First-principles data

compound & symmetry & functional & volume [Å³ per atom] \\
\hline
LaAu$_{2}$In & Pmmn, orthorhombic & r2SCAN & 24 \\
Na$_{3}$PaPu$_{2}$Te$_{6}$ & C2/m, monoclinic & r2SCAN+rVV10 & 33 \\